Computed values

| Crystal | Space group | Functional | Lattice parameter along the a axis [Å] | c [Å] | Theoretical density [g/cm^3] | Average nearest-neighbour interatomic distance [Å] |
|---|---|---|---|---|---|---|
| Zn8S3Se5 | R3m | r2SCAN meta-GGA | 3.933 | 77.11 | 4.891 | 2.387 |